Calculated properties

With r²SCAN, we obtain for the (100) surface of K2PtH4 (P42/mnm) (13.9 Å film) a surface energy σ of 0.25 J m⁻².

With r²SCAN, we obtain for a neutral Au vacancy (8-fold site) in Ca4RhAu3 (R-3m) (32-atom cell) a mean outward displacement of first-shell atoms from the defect site of 0.008 angstrom and a maximum change in position of a host atom of 0.024 angstrom.

Calculations on Sn substituting for In (14-fold site) in SrCaLa2In4 (R-3m) (1 in 16) with HSE06 yield a ΔE_sub of -0.37 eV.

Calculations on a thin film exposing the (10-10) face of Hf6ZnSn2 (about 13 Å thick (on the ordered crystal's own axes), with In for the outermost Sn) with HSE06 yield an E_vac − E_F of 3.99 eV.

Calculations on a substitutional Se impurity in tellurium (Pm-3m, #221) (1 in 64) with PBEsol yield a ΔE_sub of 0.13 eV.

Calculations on Au on the Cu site in Ta2CuAl5 (P4/mmm, #123) (1 in 4) with vdW-DF2 yield a density of states N(E) averaged over approximately E_F ± 0.4 eV of 0.548 states/eV per atom.

Calculations on a neutral vacancy on the Al sublattice (site 2 of 4) in Hf3NbAl8 (R3m, #160) (48-atom cell) with HSE06 yield a density of states N(E) averaged over approximately E_F ± 0.4 eV of 0.260 states/eV per atom.

Calculations on TiAl5 (100) (C2/m, #12) (11.7 Å film) with EAM (force field) yield a surface energy σ of 0.79 J m⁻².

With OFR2, we obtain for Zn on the Sn site in A15 niobium-tin (1 in 8) (remark: doubtful: the average over energy may be far from the value at the Fermi level itself, and can even change the other way) a density of states N(E) averaged over approximately E_F ± 0.4 eV of 1.196 states/eV per atom.

Calculations on a neutral N vacancy in C3N (Cmmm) (32-atom cell) with HSE06+D3(BJ) (remark: doubtful: differences from other cells or methods may come from unequal k-meshes, smearings or other settings) yield a maximum atom-resolved spin moment of 1.953 μB.

Calculations on In on the Ga site (site 2 of 3) in Ca2Zn3Ga4Si (C222, #21) (1 in 12) with PBEsol yield a ΔE_sub of 0.30 eV.

With r²SCAN, we obtain for InAl4P2Sb3 (Cm, #8) a direction-averaged hole mass m_h (harmonic mean) of 0.339 m0.

Calculations on Sc4ZrN4 (I4/m, #87) with r2SCAN+SOC yield a density of states N(E) averaged over approximately E_F ± 0.4 eV of 0.335 states/eV per atom.

Calculations on the (100) surface of Ag2HgGeTe4 (I-42m) (9.5 Å film) with r²SCAN yield an IP of 5.41 eV.

Calculations on SrCa2As2P (Amm2, #38) with MACE-MPA-0 (machine-learned potential) yield a bulk modulus of 47 GPa.

Calculations on Ga2Al3Sb5 (I-4m2, #119) with PBEsol yield a cell volume per atom of 28.9 A^3/atom.

With MACE-MPA-0 (machine-learned potential), we obtain for EuZn2Sn2 (100) (P4/nmm, #129) (6.8 Å film) a surface energy σ of 0.62 J m⁻².

With PET-OMat-S (machine-learned potential), we obtain for Ta substituting for Ti in Ti2VMo2 (R-3m) (1 in 14) a ΔE_sub of 0.05 eV.

Calculations on Hf2FeIn (110) (P4/mmm, #123) (10.7 Å film) with HISS yield an E_vac − E_F of 4.36 eV.

With MACE-MPA-0 (machine-learned potential), we obtain for a neutral vacancy on the Sb sublattice in BaZnBiSb (C2/m, #12) (32-atom cell, from the pure elements) an E_f of 1.66 eV.

Calculations on Ag2Cu2Pd (Amm2, #38) with SevenNet-0 (machine-learned potential) yield a formation enthalpy of 0.00 eV per atom.

With r²SCAN, we obtain for Sc2Cu2Al2InSn (Cmmm, #65) a density of states N(E) averaged over approximately E_F ± 0.4 eV of 0.421 states/eV per atom and an alloy formation enthalpy from the Pmmm parent compounds ScCuAlSn and ScCuAlIn of -4.902 meV per atom.

With LDA, we obtain for a neutral Mg vacancy (site 3 of 3) in SrMg6Ga2 (P4/mmm) (36-atom cell) a density of states N(E) averaged over approximately E_F ± 0.4 eV of 0.432 states/eV per atom.

With HSE06, we obtain for the (001) surface of Ti4MoN4 (I4/m) (8.4 Å film) an E_vac − E_F of 2.97 eV.